Simulation summary

Compound	Theory	Remark	Thermochemical reaction threshold ΔE(0 K) [eV]
gas-phase dissociative ionization e⁻ + AlH(NMe3) → Al(NMe3) + H⁺ + 2 e⁻	B2GP-PLYP-D3(BJ)//ωB97X-D3(BJ)	not checked against measurements	16.61